PET-OMAD-S (machine-learned potential) predicts that As2Ga5PSb2 (space group R3m) has a volume of 24 Å³/atom.